{"formula": "amorphous Mg43Al30Si27 oxide", "xc": "HSE06", "remark": "a learned potential made the glass", "theoretical gap with tail states [eV]": 5.097}
{"formula": "amorphous Si53Sr40Sc7 oxide", "xc": "HSE06", "remark": "a learned potential made the glass", "theoretical gap with tail states [eV]": 5.556}
{"formula": "amorphous AlSrSiOx (Al:Sr:Si = 69:25:6)", "xc": "r2SCAN", "remark": "a learned potential made the glass", "theoretical gap with tail states [eV]": 4.009}
{"formula": "amorphous AlLaSiYOx (Al:La:Si:Y = 68:15:9:8)", "xc": "r2SCAN", "remark": "a learned potential made the glass", "theoretical gap with tail states [eV]": 4.299}
{"formula": "amorphous SiMgTiOx (Si:Mg:Ti = 56:35:9)", "xc": "HSE06", "remark": "a learned potential made the glass", "theoretical gap with tail states [eV]": 4.331}
{"formula": "amorphous AlTaSiOx (Al:Ta:Si = 37:32:31)", "xc": "r2SCAN", "remark": "a learned potential made the glass", "theoretical gap with tail states [eV]": 3.659}
{"formula": "amorphous Si67Y12Al11La10 oxynitride with 11% N", "xc": "HSE06", "remark": "a learned potential made the glass", "theoretical gap with tail states [eV]": 4.733}
{"formula": "amorphous AlSiYOx (Al:Si:Y = 41:38:21)", "xc": "HSE06", "remark": "a learned potential made the glass", "theoretical gap with tail states [eV]": 5.652}
{"formula": "amorphous silicon magnesium oxide (Mg/(Si+Mg) = 0.11)", "xc": "r2SCAN", "remark": "a learned potential made the glass", "theoretical gap with tail states [eV]": 4.803}
{"formula": "amorphous Si79Al21 oxynitride with 14% N", "xc": "HSE06", "remark": "a learned potential made the glass", "theoretical gap with tail states [eV]": 4.992}
{"formula": "amorphous Ta-Si-Y-Ti-O-N (cation ratio Ta:Si:Y:Ti = 41:36:13:10, N/(N+O) = 0.31)", "xc": "HSE06", "remark": "a learned potential made the glass", "theoretical gap with tail states [eV]": 3.332}
{"formula": "amorphous Al62Si31Ta7 oxide", "xc": "HSE06", "remark": "a learned potential made the glass", "theoretical gap with tail states [eV]": 5.503}